| crystal | system | method | remark | harmonic vibrational frequency [1/cm] |
|---|---|---|---|---|
| OH-terminated amorphous SiO2 (4.1 OH nm⁻²) | band of the symmetric C-H stretch of CH2 bonded to C and O (mixed with the symmetric C-H stretch of CH3 bonded to C; one mode per cell) at the reacting site after the step O-H* + SiMe3(OEt) → O-SiMe2(OEt)* + CH4, 1.5 nm² cell | DFT-PBEsol | such values missed their lab check in r2SCAN+rVV10; one small patch, and a learned potential made the glass; the product may have lower forms | 2953 |